Calculated properties

At the PBEsol level, rock-salt GaTe ((001) biaxial strain, ε = +0.75%) shows a density of 6.675 g/cm³, a mean distance to the nearest neighbour of 2.881 Å, a shortest distance from Ga to its first shell of neighbours of 2.881 Å, a longest distance from Ga to its first shell of neighbours of 2.919 Å and a strain normal to the (001) plane of -0.540 %. In the lab, unstrained GaTe (monoclinic, C2/m) shows a density of 5.44 g/cm³.